{"compound": "Ta diffusion along the coincidence interface of Mo(001) with TiN(001)", "system": "surface cell ratio 8:9, misorientation 45°, ε1 = -0.7% and ε2 = -0.7% in TiN", "method": "RPBE", "remark": "the same calculation in r2SCAN missed its lab check; an idealized interface; may depend on the cell's width", "activation energy in the easiest direction minus the bulk value [eV]": -1.45, "Q_gb − Q_v + E_seg (minimum over directions, E_seg < 0 for segregation) [eV]": -1.80}
{"compound": "inward diffusion of S at the Si-terminated C54-TiSi2(111) surface", "system": "axes a < b < c, 1.5 S atoms/nm², from its most stable site on the surface to that up to 2.15 Å deep", "method": "r2SCAN+rVV10 on rescaled rev-vdW-DF2 geometries", "remark": "not checked against measurements; the clean surface is partly reconstructed; the saddle leads to a state with a displaced host atom", "effective barrier for the overall process, ZPE not included [eV]": 3.72}
{"compound": "In-Zn-O in the amorphous phase (In:Zn at. ratio 1:1)", "system": "hydroxyl's O at interstitial H (charge +1)", "method": "r2SCAN with half a core hole", "remark": "such values missed their lab check; a learned potential made the glass; some sites aren't minima in HSE06; some sites include a lasting rearrangement of the glass", "shift in the centre of gravity of the O K-edge absorption with respect to the same atom in the absence of the defect, mean across 28 sites [eV]": 1.48, "shift in the centre of gravity of the O K-edge absorption with respect to the same atom in the absence of the defect, minimum across 28 sites [eV]": 1.10, "ΔE_centroid (O K-edge XAS, same atom with defect minus without, max over 28 sites) [eV]": 2.10, "1σ scatter of the O K-edge XAS center-of-gravity shift over 28 sites [eV]": 0.24, "average shift in the center of gravity of the O K-edge absorption relative to the same atom without the defect (9 sites with 2 In and 1 Zn nearest neighbors) [eV]": 1.44, "mean O K-edge center-of-mass shift with respect to the defect-free structure at the same site, 8 sites bonded to 3 In [eV]": 1.63}
{"compound": "an O vacancy near the interface of Al2O3 on In-terminated InAs(001)", "system": "3.2 Å into the amorphous Al2O3 from interface 2, the lower cation-terminated (001) face of InAs against Al2O3, at a site bonded to 3 Al", "method": "r2SCAN meta-GGA", "remark": "one site in one model; one charge is only metastable; includes a wider rearrangement of the stack; a nearby site is lower; a lower state of another sort isn't counted; a lower structure may be missing; the same calculation in HSE06 missed its lab check", "E_t − E_v (+2/+1), InAs [eV]": 3.16, "E_t − E_v (+2/0), InAs [eV]": 1.86}
{"compound": "Ir(111) slab with a p(2×2) array of O adatoms in threefold fcc positions (¼ monolayer)", "system": "S atom (bonded to 4 F, and to Ir of the surface) of intact adsorbed SF4, adsorbed at a surface density of 0.98 × 10¹⁴ per cm²", "method": "RPBE ΔSCF on r2SCAN+rVV10 geometries", "remark": "not checked against measurements; at best metastable, as a reacted form is lower", "S 2p3/2 BE shift from S with 4 bonded F neighbors in SF₄ vapor (WF of the adsorbate-free surface added) [eV]": -3.39}
{"compound": "MgO", "space_group": "Fm-3m", "system": "Al on Mg's site next to Ti on Mg's site, charge 0, spin 3/2, about C2v symmetry, nucleus: O with 6 Mg at 2.09 to 2.11 Å, 3.63 Å from the atom with the most spin, mean of 4 alike", "method": "HSE06 hybrid DFT", "oxygen-17 hyperfine interaction tensor eigenvalue closest to zero [MHz]": -3.58, "intermediate-magnitude principal value of the ¹⁷O hyperfine tensor [MHz]": -3.61, "¹⁷O principal hyperfine coupling constant (largest in magnitude) [MHz]": -4.53, "core correction A_1c to the ¹⁷O Fermi-contact hyperfine coupling [MHz]": 0.01}
{"compound": "polar orthorhombic (Pca21) Hf0.5Zr0.5O2 with Tm on 6.25% of the cation sites and compensating vacancies on 1.56% of the O sites", "system": "stress-free, one quasi-random Hf15Zr15Tm2O63 cell", "method": "r2SCAN meta-GGA", "remark": "not checked against measurements", "lattice parameter a [Å]": 5.274, "b [Å]": 5.064, "c-axis lattice constant [Å]": 5.103}
{"compound": "the gas-phase protolysis Ga(CH3)3 + PH3 → Ga(CH3)2(PH2) + CH4", "method": "transition-state theory with Eckart tunneling on PW6B95-D3(BJ)//ωB97X-D3(BJ)", "remark": "the same calculation in ωB97M-V missed its lab check on rates", "log₁₀[k_∞(100 °C)/(cm³ molec⁻¹ s⁻¹)]": -28.0, "log₁₀[k_∞(200 °C)/(cm³ molec⁻¹ s⁻¹)]": -25.0, "log₁₀[k_∞(300 °C)/(cm³ molec⁻¹ s⁻¹)]": -22.9, "log₁₀[k_∞(400 °C)/(cm³ molec⁻¹ s⁻¹)]": -21.4}
{"compound": "tantalum nitride (TaN)", "space_group": "P6̄m2", "system": "vacancy-mediated In diffusion, on the N sublattice, in a pair with one N vacancy", "method": "r2SCAN meta-GGA", "remark": "not checked against measurements; a structure wasn't relaxed in its final electronic state; activation energies built on it missed their lab check", "activation energy for migration within the (001) plane [eV]": 4.26, "upper limit on the migration energy for diffusion in all three dimensions [eV]": 4.80, "peak energy of the highest impurity–vacancy exchange step, measured from the most strongly bound impurity–vacancy pair [eV]": 2.53}
{"compound": "wurtzite AlN", "space_group": "P63mc", "system": "Pt on Al's site, charge +2, spin 1/2, about Cs symmetry, nucleus: N with 3 Al at 1.90 to 1.95 Å and 1 Pt at 1.97 Å, 1.97 Å from the atom with the most spin, mean of 2 alike", "method": "DD-PBE0 on HSE06 geometries", "isotropic part of the nitrogen-14 hyperfine tensor [MHz]": 11.0, "dipolar hyperfine coupling T of ¹⁴N (A∥ = A_iso + 2T) [MHz]": 10.9, "¹⁴N nuclear quadrupole coupling constant [MHz]": 3.53, "Voronoi spin population of the atom [electrons]": 0.195}
{"compound": "MnCl2(10-14)", "system": "reaction Mn* + NMe3(g) → Mn(NMe3)* at a top Mn atom (originally bonded to 5 Cl), 1.58 nm² cell", "method": "ωB97M-V//r2SCAN+rVV10", "remark": "not checked against measurements", "ΔE of ligand uptake [eV]": -1.23}
{"compound": "α-cristobalite SiO2(101) with 4.9 single silanols per nm²", "system": "Si atom (in ClH3NSi; bonded to H, N and Cl, and to O of the surface) of the adsorbed product of the step O-SiHCl2* + NH3 → O-SiHCl(NH2)* + HCl (earlier: SiHCl3 binds at O-H and loses Cl as HCl), coverage 0.61 per nm²", "method": "PBEsol ΔSCF on r2SCAN+rVV10 geometries", "remark": "its lab check passed, but had no case like this; the product may have lower forms", "Si 2p3/2 BE (vs. E_vac of the adsorbate-free surface, one-point calibration to experiment) [eV]": 108.29, "XPS chemical shift of Si 2p3/2 from the substrate component [eV]": -0.11}